Simulation summary

[r²SCAN] a-InGaZnO₄, In atom (with a share of the trapped electrons; neighbours O at 2.19, 2.25 and 2.28 Å; nearest metal In at 2.80 Å; 1.86 Å from the defect) at an O vacancy (charge 0; the missing O was bonded to 2 In and 1 Ga; nearest metals In at 1.9 Å, In at 1.9 Å, Ga at 3.0 Å, In at 3.1 Å and Ga at 3.5 Å) (remark: a learned potential made the glass): excess s-electron population in the atomic sphere over that of the same atom in the absence of the defect = 0.22